Simulation summary

Sr6Au(CN2)2N3 in No. 18; DFT-r2SCAN; electron mass (along c) 0.31 m_e; electron mass (along a) 1.2 m_e; electron mass (along b) 9.1 m_e
FeBr2 (iron(II) bromide) in No. 12; r²SCAN+U+rVV10 shifted to the HSE06 gap; refractive index at long wavelengths 2.02; electronic permittivity 4.08; refractive index at 589 nm 2.08; birefringence at long wavelengths 0.092; birefringence at 589 nm 0.110; Abbe number 22
CrNpOSe2 in C2/m; DFT-r2SCAN; mean Bader basin volume (Cr) 10.3 Å³; mean Bader basin volume (Np) 19.2 Å³; mean Bader basin volume (O) 11.7 Å³; mean Bader basin volume (Se) 25.4 Å³
Ti5Fe4Al in No. 123; DFT-r2SCAN; magnetisation 0.15 T; spin polarisation at Fermi level 3 %
CsBr2F11 in No. 140; r²SCAN shifted to the HSE06 gap; refractive index at 589 nm (across c) 1.63; refractive index at 589 nm (along c) 1.59
Sr2Cu2Ga in Immm; DFT-r2SCAN; interband ε2 (0.5 eV) 33; interband ε2 (0.75 eV) 46; interband ε2 (1 eV) 36; interband ε2 (1.25 eV) 25; interband ε2 (1.5 eV) 18; interband ε2 (2 eV) 11
MnPt6In in No. 225; DFT-r2SCAN; net magnetic moment 0.0 μB per atom
Ge2TeSe in No. 166; DFT-r2SCAN; field gradient Vzz (Se) -3.84 ×10²¹ V/m²; field gradient's asymmetry (Se) 0.00
V2RhPd in No. 123; DFT-r2SCAN; elastic constant (C11) 375 GPa; elastic constant (C12) 56.1 GPa; elastic constant (C13) 138 GPa; elastic constant (C33) 347 GPa; elastic constant (C44) 119 GPa; elastic constant (C66) 42.6 GPa
La2Pt4AgSn3 in No. 115; DFT-r2SCAN; absorption of a small sphere in water (400 to 700 nm) 20 μm²/μm³; absorption of a small sphere in water (700 to 1350 nm) 7.5 μm²/μm³
Sr2Au2BiAs in No. 187; DFT-HSE06; computed band gap with spin-orbit coupling 0.00 eV
Zr5AlPb2 in No. 140; DFT-r2SCAN; log moment slope with log volume 9.62; hydrostatic bulk modulus 105 GPa